Computed values

Task: estimate the a collision-limit estimate on r2SCAN-D4//PBE0-D3(BJ) result for the gas-phase reaction Al(NMe2)(OH)2 → Al(OH)2 + NMe2 (remark: not checked against measurements).
Answer: common logarithm of an upper bound on the high-pressure-limit rate constant in s⁻¹ at 200 °C -19.7, common logarithm of an upper bound on the high-pressure-limit rate constant in s⁻¹ at 300 °C -13.0 and common logarithm of an upper bound on the high-pressure-limit rate constant in s⁻¹ at 400 °C -8.3

Task: estimate the PBE0-D3(BJ) result for gaseous VCl3(OH).
Answer: d_min(V-Cl), central atom to ligand 2.132 angstrom, d_max(V-Cl), center to ligand 2.145 angstrom, central-atom-to-ligand V-O distance 1.732 angstrom, central V atomic charge from intrinsic atomic orbitals 1.28 e and QTAIM charge on the central V 1.97 e

Q: What does HSE06 hybrid DFT give for H on C's site in 3C-SiC [F-43m] (charge +3) (remark: from a small supercell, whose images affect the defect strongly)?
A: The shortest H–Si interatomic distance is 1.82 angstrom and the H–Si distance (2nd to 4th nearest Si atoms) is 2.25 angstrom.

Task: estimate the r2SCAN meta-GGA result for substitutional nitrogen on the oxygen site neighboring substitutional silicon on the gallium site in indium gallium zinc oxide (InGaZnO₄) [#10] (ordered Ga/Zn rows, defect charge 0, site: O, nearest neighbors: 2 × Ga at 1.90 Å, 2 × Zn at 1.99–2.34 Å) (remark: such values missed their lab check).
Answer: O 1s binding energy shift from the defect-free crystal in the initial-state approximation, for one atom 2.1 Å from the defect centre (lower value of 2 site types at this distance) 0.14 eV, O 1s BE(defective) − BE(pristine), initial state only, single atom, higher-valued of 2 kinds of site at 2.1 Å from the defect centre 0.39 eV, O 1s binding energy shift relative to defect-free bulk in the initial-state approximation (single atom 2.2 Å from the defect centre) 0.38 eV, O 1s binding energy shift relative to defect-free bulk in the initial-state approximation (single atom 2.8 Å from the defect centre) -0.69 eV, O 1s binding energy shift relative to defect-free bulk in the initial-state approximation (single atom 3.2 Å from the defect centre) -0.07 eV and O 1s binding energy shift relative to defect-free bulk in the initial-state approximation (single atom 3.3 Å from the defect centre) -0.06 eV

Q: What does GGA-PBEsol give for Er-substituted polar orthorhombic Hf₀.₅Zr₀.₅O₂ with Er on 6.25% of cation sites and 1.56% of the O sites vacant to compensate it ((001) layer strained biaxially by 0%, random alloy modelled by a single Hf₁₅Zr₁₅Er₂O₆₃ SQS, no domain walls, long axis as 1 and polarization direction as 3, fluorite taken as the nonpolar reference) (remark: not checked against measurements)?
A: The second-order elastic constant C11 is 361 GPa, the second-order elastic constant C22 is 372 GPa, the second-order elastic constant C33 is 368 GPa, the second-order elastic constant C23 is 126 GPa, the second-order elastic constant C13 is 117 GPa and the second-order elastic constant C12 is 147 GPa.

Q: What does RPBE give for the Ir2Si-terminated MnP-type IrSi(101) / 7 atomic planes of N-terminated rock-salt TiN(111) / Ir2Si-terminated MnP-type IrSi(101) junction (films in order from the bottom, supercell of 4/14/4 surface cells, strained ≤ 1.5% to match, close-packed rows of each film at 9° then 9° to those of the film below, no misorientation between the two leads) (remark: the same calculation in r2SCAN missed its lab check; an idealized interface)?
A: The work of adhesion (between the lower IrSi and the TiN) is 1.30 J/m² and the work of adhesion at the upper TiN/IrSi interface is 1.27 J/m².

Q: What does transition-state theory on r2SCAN+rVV10 give for the reaction [C6H6N]* + W(CO)6 → [C6H6N]W(CO)5* + CO at a full inhibitor layer of aniline (bound by aniline + OH* → C6H6N* + H2O; 4.5 per nm²) on a-Al₂O₃ with an OH site density of 7.2 sites/nm² (A = 1.11 nm², P = 10 Pa) (remark: not checked against measurements; a structure isn't fully relaxed; from a constrained structure, not a true saddle; one patch of a glass that a learned potential made; the slab has a lower form; with estimated vibrations)?
A: The Arrhenius Ea of the reaction from the adsorbed state at 250 °C is 4.82 eV, the log10 of the pre-exponential factor for the reaction from the adsorbed state in s⁻¹ at 250 °C is 12.1, the decadic logarithm of the rate coefficient in s⁻¹ for reaction out of the adsorbed state at 250 °C is -34.3 and the decadic logarithm of the reaction probability per incident molecule at 250 °C is -48.6.

Q: What does r2SCAN+rVV10//rev-vdW-DF2 give for breakdown of CCHCHCC already adsorbed on ruthenium (0001) into CCHCHC* and adsorbed C (remark: not checked against measurements)?
A: The reaction energy at infinite separation of the adsorbed species is -0.68 eV.

Task: estimate the ωB97X-D3(BJ) result for the gas-phase TS connecting the reactants MoCl₅ and SiF(OSiH₃)₃ with the products MoCl₄F and SiCl(OSiH₃)₃ (doublet path; second reactant: a molecular model of a fluoride; surface modeled: silica).
Answer: r_Mo–Cl (breaking bond) 2.42 angstrom, breaking-bond Mo-Cl MBO 0.74, r_Si–F (breaking bond) 1.83 angstrom, breaking-bond Si-F MBO 0.57, forming Mo–F bond length 2.10 angstrom and Mayer bond order between the bond-forming Mo and F atoms 0.33

Q: What does LAK on r2SCAN geometries give for an O atom (bonded to 1 In, 2 Ga and 1 Zn at 1.87 to 2.61 Å) in amorphous In-Ga-Zn-O (In:Ga:Zn = 3:1:1) (pristine, quenched model 3) (remark: such values missed their lab check; a learned potential made the glass)?
A: The oxygen-17 quadrupolar coupling C_Q is 4.17 MHz.

Q: What does DFT-LDA give for tetragonal (P42/nmc) ZrO2 with Ga on 6.25% of the cation sites and compensating vacancies on 1.56% of the O sites (clamped to the polar phase's (111) plane at -2% biaxial strain, in its own lowest orientation, one quasi-random Zr30Ga2O63 cell) (remark: the same calculation in r2SCAN+rVV10 missed its lab check)?
A: The mean strain-clamped static permittivity, electronic plus ionic is 35.5, the clamped out-of-plane static dielectric constant, with the fourfold axis tilted about 55° from the normal is 43.4, the lowest eigenvalue of the clamped static dielectric tensor is 20.5, the intermediate principal value of the clamped static dielectric tensor is 33.8 and the largest principal static relative permittivity ε^S is 52.0.

Q: What does harmonic transition-state theory on r2SCAN+rVV10//rev-vdW-DF2 give for scission of surface-bound CoH(PF₂)(PF₃) into surface-bound CoH(PF₃) and PF₂ on the Al/Co termination of CoAl(110) (remark: the same calculation in rev-vdW-DF2 missed its lab check on barriers; the energy of spin polarization is rev-vdW-DF2's; may be too high, as its change with spin is borrowed; the slab's lower magnetic state isn't used)?
A: The 200 °C forward rate constant, log10(k/s⁻¹) is 3.2, the 300 °C forward rate constant, log10(k/s⁻¹) is 4.9 and the 400 °C forward rate constant, log10(k/s⁻¹) is 6.1.

Q: What does PBEsol on HSE06 geometries give for substitutional boron on the silicon site neighboring a missing nitrogen atom in β-trisilicon tetranitride (charge +1, spin 1/2, on the N site with 3 Si at a mean 1.73 Å, about Cs symmetry, nucleus: N with 3 Si at 1.70 to 1.76 Å, 1.7 Å from the atom with the most spin, mean of 2 alike) (remark: this charge is never the stable one)?
A: The isotropic hyperfine parameter A_iso of ¹⁴N is 5.68 MHz, the ¹⁴N dipolar HFCC A_dip (A∥ = A_iso + 2A_dip) is 1.44 MHz, the ¹⁴N nuclear quadrupole coupling constant is -2.13 MHz and the N↑ − N↓ in the atom's Voronoi cell is 0.027 electrons.

Q: What does r2SCAN meta-GGA give for substitutional Ga on the Al sublattice at an anti-phase boundary on (110) in rhodium aluminide (RhAl) [#221] (fault vector 1/2[1-11], slid laterally off the ideal configuration) (remark: not checked against measurements)?
A: The E_seg at the site nearest the fault plane, negative for binding is -0.224 eV.

Q: What does PBE0-D3(BJ)//ωB97X-D3(BJ) give for the gas-phase ion-pair formation e⁻ + GaMe2(dmp) → GaMe2⁻ + dmp⁺ (rearranged) + e⁻ (dmp: 3-dimethylaminopropyl) (remark: not checked against measurements)?
A: The thermochemical threshold at 0 K is 7.83 eV.

Q: What does ωB97X-D3(BJ) give for gaseous TeH(NCO)⁺ (doublet, cation of: hydrido(isocyanato)tellurium)?
A: The ZPE correction is 0.552 eV, the lowest harmonic vibrational frequency is 128 1/cm and the highest ν_harm is 2351 1/cm.

Q: What does PBE0-D3(BJ)//ωB97X-D3(BJ) give for an intermediate in the gas-phase formation of MoH(O)₂I and BH₂I from MoO₂I₂ and BH₃ via ligand exchange (singlet, whose only reacting bonds are the old Mo-I and the new Mo-H, off the path) (remark: not checked against measurements)?
A: The H(298 K) − ΣH(free reactants, 298 K) is -114.0 kJ/mol.

Q: What does rev-vdW-DF2 give for the band of the antisymmetric Si-H stretch of SiH3 bonded to O (one mode per cell) at the reacting site before the step O-H* + O-SiH3* → (O)2SiH2* + H2 (earlier: SiH3(NiPr2) binds at O-H and loses NiPr2 as HNiPr2) on a-SiO₂ terminated by OH at an areal density of 4.1 nm⁻² (lateral cell size 1.5 nm²) (remark: not checked against measurements; one small patch, and a learned potential made the glass)?
A: The IIR per cell (E ⊥ surface) is 37 km/mol.

Q: What does r2SCAN+rVV10//rev-vdW-DF2 give for CH₃I* → CH₃* + I* on the Si-terminated C54-TiSi₂(111) surface (remark: the same calculation in rev-vdW-DF2 missed its lab check)?
A: The Ea from the adsorbed reactant is 0.88 eV and the transition-state energy referenced to the vapor-phase reactant is 0.29 eV.

Task: estimate the ωB97M-V/C-PCM//B3LYP-D4 result for Ge–Ge bond cleavage in the SiGe cluster model Ge(GeH₃)(SiH₃)(OH)-GeH₃ by F⁻ in aqueous solution (adduct-free direct pathway, 1 M etchant, 3 added explicit waters) (remark: this method missed its lab check; ωB97M-V's barriers for Ge and SiGe are far above those from measured etch rates).
Answer: ΔG‡ at 25 °C (maximum rise in G from the reactants or any prior minimum) 123.5 kJ/mol and log10 of the reaction rate per bond in 1/s from the Eyring equation at 25 °C with 1 M etchant -8.8

Q: What does ωB97M(2) with measured sublimation enthalpies and rev-vdW-DF2's formation energy of the solid give for the reaction PtF6(g) + 5/2 SiH4(g) → PtSi(s) + 3/2 SiF4(g) + 5 H2(g) (remark: the same calculation in ωB97M-V missed its lab check)?
A: The reaction enthalpy at 298 K is -20.26 eV.

Q: What does rev-vdW-DF2//r2SCAN+rVV10 give for aniline adsorbed on hydroxylated monoclinic HfO2(-111), with 2.3 terminal OH and 2.3 bridging OH per nm² (adsorbed as the whole molecule, 0.76 per square nanometre) (remark: not checked against measurements)?
A: The adsorption energy, negative when adsorption is favourable is -1.47 eV.

Task: estimate the r2SCAN meta-GGA result for tetragonal (P42/nmc) ZrO₂ co-doped with Y on 12.5% and Ce on 6.25% of the cation sites, with compensating vacancies on 3.12% of the O sites (fully relaxed Zr₂₆Y₄Ce₂O₆₂ supercell, one special quasi-random structure) (remark: not checked against measurements; the tetragonal cell is distorted, and is tetragonal only on average).
Answer: direction-averaged optical permittivity 5.03

Q: What does ωB97M-V//ωB97X-D3(BJ) give for the gas-phase addition reaction of WO₂Cl₂ with SiH₄ giving WO(SiH₃)(OH)Cl₂?
A: The Eckart tunneling correction factor for the highest transition state at 100 °C is 5.5, the Eckart tunneling correction factor for the highest transition state at 200 °C is 2.5, the Eckart tunneling correction factor for the highest transition state at 300 °C is 1.8 and the Eckart tunneling correction factor for the highest transition state at 400 °C is 1.5.